DFT (r2SCAN) gives the oxygen-vacancy–hydrogen complex near the interface of m-HfO<sub>2</sub>(001) grown on a-SiO<sub>2</sub> (2.5 Å inside the m-HfO<sub>2</sub> layer, measured from interface 1) (remark: one site in one model; a metastable level in HSE06; the passivant doesn't stay bonded at the defect; its depth differs with its charge; the same calculation in HSE06 missed its lab check) an ε(+3/+2) − E<sub>VBM</sub> (monoclinic HfO<sub>2</sub>) of 2.52 eV.